Calculated properties

[r2SCAN] Bi₂Se₃O₁₀ (space group C2/c, #15): hole mass (harmonic mean over directions) = 2.878 m_e